| compound | case | functional | remark | longitudinal sound speed along c at open circuit [km/s] |
|---|---|---|---|---|
| wurtzite AlN with La on 4.17% of the cation sites | stress-free, one quasi-random Al46La2N48 cell | GGA-PBEsol | - | 10.10 |
| wurtzite Zn0.67Mg0.33O with Sr on 4.17% of the cation sites | stress-free, one quasi-random Zn30Mg16Sr2O48 cell | r2SCAN+rVV10 | not checked against measurements | 6.64 |
| Na/Sc co-substituted wurtzite ZnO with cation-site fractions of 4.17% Na and 4.17% Sc | stress-free, one quasi-random Zn44Na2Sc2O48 cell | r²SCAN | not checked against measurements | 6.28 |
| Zn/Ta co-substituted wurtzite GaN with cation-site fractions of 33.3% Zn and 16.7% Ta | stress-free, one quasi-random Ga24Zn16Ta8N48 cell | r2SCAN+rVV10 | not checked against measurements | 6.20 |
| wurtzite GaN with B on 16.7% of the cation sites | (0001) film at -1% biaxial strain, one quasi-random Ga40B8N48 cell | r2SCAN+rVV10 | not checked against measurements | 8.36 |
| Ca/Si co-substituted wurtzite AlN with cation-site fractions of 16.7% Ca and 16.7% Si | (0001) film at -3% biaxial strain, one quasi-random Al32Ca8Si8N48 cell | r2SCAN+rVV10 | not checked against measurements | 10.18 |
| wurtzite GaN doped with 33.3% Sc on the cation sites, with the dopants aligned in continuous columns along the c axis | stress-free, Ga32Sc16N48 cell | r²SCAN | not checked against measurements | 7.32 |
| wurtzite-structure GaN | (0001) film at +2% biaxial strain | DFT-LDA | not checked against measurements | 7.87 |
| wurtzite Al0.75Sc0.25N containing 8.33 at.% yttrium relative to total cations | (0001) film at +2% biaxial strain, one quasi-random Al32Sc12Y4N48 cell | r2SCAN+rVV10 | not checked against measurements | 8.47 |
| wurtzite AlN containing 33.3 at.% dysprosium relative to total cations | stress-free, one quasi-random Al32Dy16N48 cell | GGA-PBEsol | - | 6.63 |
| Zn/Mo co-substituted wurtzite AlN with cation-site fractions of 25% Zn and 8.33% Mo | stress-free, one quasi-random Al32Zn12Mo4N48 cell | HSE | - | 8.67 |
| wurtzite ZnO with Cd on 8.33% of the cation sites | stress-free, one quasi-random Zn44Cd4O48 cell | DFT-LDA | not checked against measurements | 6.34 |
| wurtzite Al0.75Sc0.25N containing 16.7 at.% lanthanum relative to total cations | (0001) film at +1% biaxial strain, one quasi-random Al28Sc12La8N48 cell | GGA-PBEsol | not checked against measurements | 7.23 |
| wurtzite Al0.75Sc0.25N with Mg on 18.8% of the cation sites and compensating vacancies on 6.25% of the N sites | stress-free, one quasi-random Al27Sc12Mg9N45 cell | r2SCAN+rVV10 | - | 7.25 |
| cation-deficient wurtzite GaN with 6.25% of cation sites vacant to compensate Ti on 18.8% of cation sites | stress-free, one quasi-random Ga36Ti9N48 cell | GGA-PBEsol | not checked against measurements | 7.30 |
| wurtzite ZnO containing 25 at.% cadmium relative to total cations | stress-free, one quasi-random Zn36Cd12O48 cell | DFT-LDA | not checked against measurements; the gap is narrow, which makes responses unsure | 5.90 |
| wurtzite AlN with Sc on 33.3% of the cation sites | (0001) film at 0% biaxial strain, one quasi-random Al32Sc16N48 cell | GGA-PBEsol | not checked against measurements | 8.48 |
| wurtzite Al0.75Sc0.25N with Zr on 6.25% of the cation sites and compensating vacancies on 2.08% of the cation sites | (0001) film at +3% biaxial strain, one quasi-random Al32Sc12Zr3N48 cell | GGA-PBEsol | not checked against measurements | 7.55 |
| wurtzite AlN with Sc on 33.3% of the cation sites | stress-free, one quasi-random Al32Sc16N48 cell | DFT-LDA | - | 8.54 |
| wurtzite AlN with Zn on 8.33% of the cation sites and Hf on 8.33% of the cation sites | (0001) film at +2% biaxial strain, one quasi-random Al40Zn4Hf4N48 cell | GGA-PBEsol | not checked against measurements | 8.30 |
| wurtzite AlN with Sc on 45.8% of the cation sites | stress-free, one quasi-random Al26Sc22N48 cell | GGA-PBEsol | - | 7.70 |
| wurtzite AlN doped with Sc (41.7% of all cation sites), with the dopants filling adjacent c-planes in sequence | stress-free, Al28Sc20N48 cell | r2SCAN+rVV10 | - | 8.94 |
| wurtzite AlN containing 33.3 at.% gadolinium relative to total cations | (0001) film at +2% biaxial strain, one quasi-random Al32Gd16N48 cell | r2SCAN+rVV10 | not checked against measurements | 6.87 |
| cation-deficient wurtzite Al0.75Sc0.25N with 2.08% of cation sites vacant to compensate Si on 6.25% of cation sites | (0001) film at +2% biaxial strain, one quasi-random Al32Sc12Si3N48 cell | r²SCAN | not checked against measurements | 8.92 |